Simulation summary

GGA-PBEsol predicts that tetragonal AlHf4N4 [I4/m] (4 GPa) has a mean atomic volume of 11.9 Å3/atom. GGA-PBEsol predicts that PdIn2F6 [Fm-3m] has a mean atomic volume of 17.0 Å3/atom.